{"formula": "Sn₄Pt₃", "sg": "R3̄m", "xc": "r2SCAN", "density of states at the Fermi level with spin-orbit coupling [per eV per atom]": 0.32}
{"formula": "RhMoTaTi", "sg": "F4̄3m", "xc": "r2SCAN", "density of states at the Fermi level with spin-orbit coupling [per eV per atom]": 0.34}
{"formula": "Ir₈Rh₂Co", "sg": "C2/m", "xc": "r2SCAN", "density of states at the Fermi level with spin-orbit coupling [per eV per atom]": 0.96, "spin-orbit-corrected cohesive energy E_coh [eV per atom]": 6.04}
{"formula": "RhTh2Br2", "sg": "R-3m", "xc": "r²SCAN+rVV10", "density of states at the Fermi level with spin-orbit coupling [per eV per atom]": 0.63}
{"formula": "Ba5Ga2Al3Pb", "sg": "P-6m2", "xc": "r2SCAN", "density of states at the Fermi level with spin-orbit coupling [per eV per atom]": 0.27}
{"formula": "MoNb₆Ta", "sg": "Cmmm", "xc": "r2SCAN", "density of states at the Fermi level with spin-orbit coupling [per eV per atom]": 1.17}
{"formula": "PaLa₂K₃S₆", "sg": "C2/m", "xc": "r²SCAN+rVV10", "density of states at the Fermi level with spin-orbit coupling [per eV per atom]": 0.56}
{"formula": "Bi₄Y₅Te", "sg": "Immm", "xc": "r²SCAN+rVV10", "density of states at the Fermi level with spin-orbit coupling [per eV per atom]": 0.24}